Ru2BaSiP (I4mm)
functional: DFT (PBEsol)
elastic constant C33: 75.29 GPa
elastic constant C44: 56.09 GPa
Poisson's ratio (Hill average): 0.212
longitudinal speed of sound in a polycrystal: 4.825 km/s
transverse speed of sound in a polycrystal: 2.918 km/s
elastic Debye temperature: 358.1 K

OsO4 (I-42m)
functional: HSE06+D3
elastic constant C33: 13.84 GPa
elastic constant C44: 6.86 GPa
Poisson's ratio (Hill average): 0.240

AgBaTeF (P4/nmm)
functional: DFT (r2SCAN)
elastic constant C33: 48.99 GPa
elastic constant C44: 16.99 GPa
Poisson's ratio (Hill average): 0.330
longitudinal speed of sound in a polycrystal: 3.269 km/s
transverse speed of sound in a polycrystal: 1.647 km/s
elastic Debye temperature: 188.0 K

TaNi2LaO6 (R3)
functional: hybrid DFT (HSE06)
elastic constant C33: 195.3 GPa
elastic constant C44: 59.87 GPa
largest spin moment on one atom: 1.717 μB
Poisson's ratio (Hill average): 0.312
longitudinal speed of sound in a polycrystal: 5.510 km/s
transverse speed of sound in a polycrystal: 2.881 km/s

Sc2Ba2O5 (P4/mmm), 20 GPa
functional: DFT (r2SCAN)
elastic constant C33: 228.4 GPa
elastic constant C44: 67.29 GPa
Poisson's ratio (Hill average): 0.342
longitudinal speed of sound in a polycrystal: 6.927 km/s
transverse speed of sound in a polycrystal: 3.398 km/s
elastic Debye temperature: 473.9 K

AlSnMg6 (P4/mmm)
functional: DFT-LDA
elastic constant C33: 91.60 GPa
Poisson's ratio (Hill average): 0.285
longitudinal speed of sound in a polycrystal: 5.452 km/s
transverse speed of sound in a polycrystal: 2.990 km/s
elastic Debye temperature: 361.1 K

Nb3Si2 (P4/mbm)
functional: DFT (PBEsol)
elastic constant C33: 304.6 GPa
elastic constant C44: 139.0 GPa
Poisson's ratio (Hill average): 0.257
longitudinal speed of sound in a polycrystal: 7.159 km/s
transverse speed of sound in a polycrystal: 4.097 km/s
elastic Debye temperature: 542.3 K

CoTaGe2 (P4/nmm)
functional: DFT (PBEsol)
elastic constant C33: 270.7 GPa
elastic constant C44: 121.2 GPa
Poisson's ratio (Hill average): 0.265
longitudinal speed of sound in a polycrystal: 5.343 km/s
transverse speed of sound in a polycrystal: 3.021 km/s
elastic Debye temperature: 411.7 K

BaCuPTe4 (I-4)
functional: DFT (r2SCAN)
elastic constant C33: 23.16 GPa
elastic constant C44: 8.44 GPa
Poisson's ratio (Hill average): 0.350
longitudinal speed of sound in a polycrystal: 2.683 km/s
elastic Debye temperature: 129.7 K

Hf3Ti3GeSi2 (P-62m)
functional: DFT (r2SCAN)
elastic constant C33: 206.1 GPa
elastic constant C44: 116.0 GPa
Poisson's ratio (Hill average): 0.238
longitudinal speed of sound in a polycrystal: 5.654 km/s
transverse speed of sound in a polycrystal: 3.315 km/s
elastic Debye temperature: 423.2 K

PbSrTe2 (P4/mmm), in the CaPbTe2 lattice
functional: DFT (PBEsol)
elastic constant C33: 132.8 GPa
elastic constant C44: 9.46 GPa
Poisson's ratio (Hill average): 0.304

InMg3N3 (P6_3/mmc)
functional: DFT (PBEsol)
elastic constant C33: 226.8 GPa
elastic constant C44: 6.59 GPa
Poisson's ratio (Hill average): 0.392